Computed values

- K2Cu3CoF12 (space group P-1): r2SCAN+U nearest neighbours (Co–F) 1.79 Å, nearest neighbours (Cu–F) 1.87 Å, nearest neighbours (K–F) 2.56 Å
- PbPd₂Lu₂ (space group P4/mbm): r²SCAN nearest neighbours (Pd–Pd) 2.78 Å, nearest neighbours (Lu–Pd) 2.86 Å, nearest neighbours (Pd–Pb) 3.06 Å
- Al₂CaBa₂Sb₄ (space group C2/m): r2SCAN+rVV10 nearest neighbours (Al–Sb) 2.61 Å, nearest neighbours (Ca–Sb) 3.15 Å, nearest neighbours (Ba–Sb) 3.52 Å
- Cr₉Cu₃Se₁₆ (space group R3m): r²SCAN nearest neighbours (Cu–Se) 2.38 Å, nearest neighbours (Cr–Se) 2.42 Å
- RuBi₂Ba₃O₉ (space group P3̄c1): r²SCAN nearest neighbours (Ru–O) 1.97 Å, nearest neighbours (Bi–O) 2.18 Å, nearest neighbours (Ba–O) 2.74 Å
- In₇Pd₅Ca (space group Imm2): r²SCAN nearest neighbours (Pd–In) 2.70 Å, nearest neighbours (In–In) 2.92 Å, nearest neighbours (Ca–In) 3.14 Å
- Au₄Cu₅ (space group P1̄): r²SCAN nearest neighbours (Cu–Au) 2.59 Å, nearest neighbours (Cu–Cu) 2.61 Å
- Ba2Ag3In4Al (space group P-4m2): r²SCAN nearest neighbours (Ag–In) 2.82 Å, nearest neighbours (In–Al) 2.82 Å, nearest neighbours (Ba–Ag) 3.63 Å
- ReCoO₄ (space group Cmmm): r2SCAN+U nearest neighbours (Re–O) 1.82 Å, nearest neighbours (Co–O) 2.04 Å
- Co₇Tm₂B₃ (space group P6/mmm): r²SCAN nearest neighbours (Co–B) 2.03 Å, nearest neighbours (Co–Co) 2.40 Å, nearest neighbours (Tm–Co) 2.85 Å
- Sn₂AlLa₅ (space group I4/mcm): r²SCAN nearest neighbours (Sn–Sn) 3.08 Å, nearest neighbours (La–Sn) 3.26 Å, nearest neighbours (La–Al) 3.45 Å
- NiZnRb₂F₆ (space group Fm3̄m): r2SCAN+U nearest neighbours (Ni–F) 2.04 Å, nearest neighbours (Zn–F) 2.05 Å, nearest neighbours (Rb–F) 2.89 Å
- CrTeSe (space group P2₁/m): r2SCAN+rVV10 nearest neighbours (Cr–Se) 2.47 Å, nearest neighbours (Cr–Te) 2.71 Å
- Zn₂CeRbBr₈ (space group R3̄): r2SCAN+U nearest neighbours (Zn–Br) 2.32 Å, nearest neighbours (Ce–Br) 2.93 Å, nearest neighbours (Rb–Br) 3.94 Å
- GaFe₃Nb₂ (space group P6₃/mmc): r²SCAN nearest neighbours (Fe–Fe) 2.36 Å, nearest neighbours (Fe–Ga) 2.49 Å, nearest neighbours (Nb–Ga) 2.86 Å
- In₆NbTi₅ (space group Immm): r²SCAN nearest neighbours (Ti–Nb) 2.95 Å, nearest neighbours (In–In) 2.96 Å, nearest neighbours (Ti–Ti) 2.98 Å
- CdTlRbCl₆ (space group P312): r2SCAN+rVV10 nearest neighbours (Tl–Cl) 2.61 Å, nearest neighbours (Cd–Cl) 2.63 Å, nearest neighbours (Rb–Cl) 3.23 Å
- Rb2SnBr2Cl2 (space group I4/mmm): r2SCAN+rVV10 nearest neighbours (Sn–Cl) 2.73 Å, nearest neighbours (Sn–Br) 2.93 Å, nearest neighbours (Rb–Br) 3.35 Å
- SrSbSe₃ (space group P2₁2₁2₁): r2SCAN+rVV10 nearest neighbours (Se–Se) 2.46 Å, nearest neighbours (Sb–Se) 2.57 Å, nearest neighbours (Sr–Se) 3.06 Å
- TiHfSb (space group Pnma): r²SCAN nearest neighbours (Ti–Sb) 2.75 Å, nearest neighbours (Hf–Sb) 2.91 Å
- CuSc₃ (space group Cmcm): r²SCAN nearest neighbours (Sc–Cu) 2.70 Å
- BiCa₂Ba₂SbSe (space group I4mm): r2SCAN+rVV10 nearest neighbours (Ca–Se) 2.68 Å, nearest neighbours (Ba–Se) 3.20 Å, nearest neighbours (Ca–Sb) 3.49 Å, nearest neighbours (Ca–Bi) 3.56 Å
- AlCrV (space group P3m1): r²SCAN nearest neighbours (V–Cr) 2.54 Å, nearest neighbours (Al–Al) 2.63 Å
- Hf₆P₂S (space group C2/m): r²SCAN nearest neighbours (Hf–S) 2.47 Å, nearest neighbours (Hf–P) 2.66 Å
- V₄NbTa (space group F4̄3m): r²SCAN nearest neighbours (V–V) 2.51 Å, nearest neighbours (Nb–V) 2.95 Å, nearest neighbours (Ta–V) 2.95 Å
- AlAuNiTi (space group F4̄3m): r²SCAN nearest neighbours (Ni–Al) 2.66 Å, nearest neighbours (Ti–Au) 2.66 Å, nearest neighbours (Ti–Ni) 2.66 Å
- Pt₄La₂GeSi₃ (space group P4̄m2): r²SCAN nearest neighbours (Pt–Si) 2.45 Å, nearest neighbours (Pt–Ge) 2.49 Å, nearest neighbours (La–Ge) 3.24 Å
- KDP (potassium dihydrogen phosphate) (space group I4̄2d): r²SCAN nearest neighbours (H–O) 1.20 Å, nearest neighbours (P–O) 1.54 Å, nearest neighbours (K–O) 2.82 Å
- RhCoHfMg (space group P4mm): r²SCAN nearest neighbours (Hf–Co) 2.67 Å, nearest neighbours (Mg–Co) 2.72 Å, nearest neighbours (Hf–Rh) 2.73 Å
- Ti₆CrO₁₂ (space group P1̄): r2SCAN+U nearest neighbours (Ti–O) 1.89 Å, nearest neighbours (Cr–O) 1.95 Å
- Be₂Rb₄Cs₂O₅ (space group C2/m): r²SCAN nearest neighbours (Be–O) 1.58 Å, nearest neighbours (Rb–O) 2.74 Å, nearest neighbours (Cs–O) 2.96 Å
- LaNpCl6 (space group P-6): r2SCAN+U nearest neighbours (Np–Cl) 2.93 Å, nearest neighbours (La–Cl) 2.95 Å